DFT results

When tetragonal SnZn2O4 (#122) is calculated with SevenNet-0+D3(BJ) (machine-learned potential), the formation energy is -1.5 eV per atom.